Computed values

(101) surface of α-cristobalite SiO2 with a single-silanol density of 4.9 nm⁻², Sb atom (in a molecule with no bond to the surface; bonded to 3 O) of intact adsorbed Sb(OEt)3, adsorbed at an areal density of 0.61/nm² by PBEsol ΔSCF on r²SCAN+rVV10 geometries (remark: its lab check passed, but had no case like this; its calibration, in a metal, may not carry over; less sure, as electrons probably drifted into a level that the hole pulls down) -> EB(Sb 3d5/2) (adsorbate-free surface E_vac = 0, calibrated to one experimental line) 535.85 eV